At the HSE06 level, BaSn₂I₆ (space group R3̄m, no. 166) shows a calculated band gap Eg of 2.35 eV. According to HSE06, Zn6SeTe5 (space group P3m1) has an average electron effective mass of 0.16 mₑ. At the r2SCAN level, GeSi₂ (space group C2/m, no. 12) shows an atomic volume of 20.9 Å^3/atom. According to GFN1-xTB (tight binding), 3R-WS2 (space group R3m) (+3% biaxial strain in the (0001) plane) (remark: doubtful: it relaxed to a cell whose proportions differ from the given one's by over 8%) has an energy difference ΔE with respect to the unstrained lattice of 21.70 meV atom⁻¹ and a mean biaxial stress (tension positive) of 6.527 GPa. According to MACE-MPA-0 (machine-learned potential), YNiHgGe₂ (space group I4̄m2, no. 119) (+2.25% equibiaxial strain in (001)) (remark: without LO-TO splitting) has a highest Γ-point phonon frequency of 235 cm⁻¹. At the PET-OMat-S (machine-learned potential) level, Ag₂HgSnSe₂Te₂ (space group Fmm2, no. 42) shows an enthalpy of formation of -0.20 eV/atom. At the HSE06 level, ordered In₀.₅Ga₀.₅S₀.₅Te₀.₅ (space group Pm, no. 6) (+1% equibiaxial strain in (001)) shows a calculated minimum direct energy gap of 1.823 eV. According to PBEsol, ordered CaGeTe₀.₅Se₁.₅ (space group Pm, no. 6) has a longitudinal acoustic velocity (polycrystalline average) of 4.463 km/s, a vt (polycrystal) of 2.605 km/s and a Debye temperature (elastic) of 294.2 K.